Compound; Space group; Case; Functional; Remark; Substitution energy [eV]
Y2ScInN4; P2/m; Zr substituting for Y (site 1 of 2), 1 in 8; vdW-DF; doubtful: it includes the strain energy of another functional's geometry; 0.38
Ti; P6/mmm, #191; substitutional tantalum impurity (11-fold site), 1 in every 36 substituted; r²SCAN; -; 0.32
InGaSSe; -; substitutional lead on the indium site in a sheet, 1 in every 9 substituted; PBEsol; -; 1.42
Sr4As2O; I4/mmm, #139; substitutional calcium on the strontium site (10-fold site), 1 in every 20 substituted; PBE; doubtful: it includes the strain energy of another functional's geometry; 0.17
Sb2S3; C2/m; As substituting for S (3-fold site), 1 in 18; MACE-MPA-0+D3(BJ) (machine-learned potential); -; 1.03
B2 RuAl; -; substitutional vanadium on the aluminum site, 1 in every 16 substituted; r2SCAN+rVV10; doubtful: it includes the strain energy of another functional's geometry; -0.15
SnPtS2Se2; P3m1, #156; substitutional vanadium on the tin site, 1 in every 4 substituted; PBE; doubtful: it includes the strain energy of another functional's geometry; -1.13
In6P5As; P3m1, #156; substitutional germanium on the phosphorus site (site 5 of 5), 1 in every 15 substituted; PBE; -; 1.38
HgZnC2O6; R-3, #148; substitutional bismuth on the mercury site, 1 in every 4 substituted; PBE; doubtful; -1.12
zinc blende GaSb; -; substitutional lead on the gallium site, 1 in every 16 substituted; LDA; doubtful: it includes the strain energy of another functional's geometry; 0.94
zircon-type HfSiO4; -; substitutional indium on the hafnium site, 1 in every 6 substituted; MACE-MPA-0 (machine-learned potential); -; 7.95
PdCoSi4; P4/mmm; Fe substituting for Pd, 1 in 4; PBEsol; -; -0.32